Task: estimate the rev-vdW-DF2 result for Ir(C2H4)2(acac) adsorbed on Ir(211) precovered with 4.4 Al per nm² (1.82 nm² cell, acac: acetylacetonate) (remark: this method missed its lab check on clean surfaces; an adsorbed state may be short-lived).
Answer: adsorption energy (negative if bound) -2.90 eV

Task: estimate the RPBE result for SiH2 adsorbed on Ru(0001), with a full layer of H in fcc hollows (coverage 0.99 per nm², intact) (remark: not checked against measurements; a bond of the surface opens).
Answer: adsorption energy (negative if bound) -2.57 eV

Task: estimate the RPBE-D3//r2SCAN+rVV10 result for Cr(CO)6 on low-cristobalite SiO2(101) with OSiMe3 and OH densities of 2.4 and 2.4 per nm², respectively (adsorbed without dissociation, 0.61/nm²) (remark: not checked against measurements; one of several forms of this termination).
Answer: adsorption energy (negative if bound) -0.48 eV

Q: What does vdW-DF2 give for CO2 adsorbed on bare cubic TaN(100), distorted (coverage 0.65 per nm², intact) (remark: the same calculation in r2SCAN+rVV10 missed its lab check; the clean slab has a lower form in this method; the thin slab distorts; the surface is metastable, as it has a lower form; a bond of the surface opens)?
A: The adsorption energy (negative if bound) is -1.63 eV.

Q: What does ωB97M-V//r2SCAN+rVV10 give for adsorbed NH2 on a bare α-MoO3 (010) surface (adsorbed without dissociation, 0.77/nm²) (remark: not checked against measurements)?
A: The adsorption energy (negative if bound) is -0.70 eV.

Task: estimate the r2SCAN+rVV10 result for H2S on a (2×1)-O overlayer at threefold hollows on W(110), θ_O = 1/2 ML (adsorbed without dissociation, 0.88/nm²) (remark: not checked against measurements; at best metastable, as a reacted form is lower in r2SCAN+rVV10).
Answer: adsorption energy (negative if bound) -0.76 eV

Task: estimate the rev-vdW-DF2 result for TiF4 on a C54 TiSi2(131) surface terminated by both Si and Ti atoms (indexed with a < b < c) (remark: this method missed its lab check; some starts fell apart, so it may be short-lived).
Answer: adsorption energy (negative if bound) -2.57 eV and formation energy (against Ti(s), HF(g) and H2(g)) -8.27 eV

Task: estimate the rev-vdW-DF2//r2SCAN+rVV10 result for (2,4-dimethylpentadienyl)(ethylcyclopentadienyl)ruthenium adsorbed on 4H-SiC(0001), with one OH on each top Si atom (adsorbed without dissociation, 1.02/nm²) (remark: not checked against measurements; an idealized termination).
Answer: adsorption energy (negative if bound) -0.64 eV